With r2SCAN meta-GGA, we obtain for BaAl2Ge2 in I4/mmm a formation energy of -0.5 eV per atom.
With r2SCAN meta-GGA, we obtain for Cr4ZnGeN2 in P-6m2 a formation energy of -0.4 eV per atom.
Calculations on the vanadium gallium nitride V3GaN in Cmcm with r2SCAN meta-GGA yield a formation energy of -0.8 eV per atom.
Calculations on RbU(PO4)2 in P-3m1 with r²SCAN+U yield a formation energy of -2.8 eV per atom.